Calculated properties

* Zr3NbBe3Si3 (zirconium niobium beryllium silicide) (Amm2, No. 38): r²SCAN volumetric mass density 5.30 g/cm³, formation energy with respect to competing phases 18 meV per atom, energy of cohesion 5.61 eV atom⁻¹, density of states at the Fermi energy 0.27 per eV per atom